First-principles data

Calculations on the reaction [C4H9S]* + Ru(cymene)(chd) → [C4H9S]Ru(cymene)* + chd (Ru(cymene)(chd) = (1,3-cyclohexadiene)(p-cymene)ruthenium) at a full inhibitor layer of butanethiol (bound by BuSH → C4H9S* + ½ H2; 5.6 per nm²) on bare (100) face of TiN (lateral cell area: 1.78 nm²) with r2SCAN+rVV10 (remark: not checked against measurements; from a constrained structure, not a true saddle; its electronic state is in doubt; the reference layer relaxed to a lower form) yield a transition-state level, with the zero of energy at the separated reactants of 5.99 eV and a ΔE‡ (from the adsorbed state) of 6.53 eV.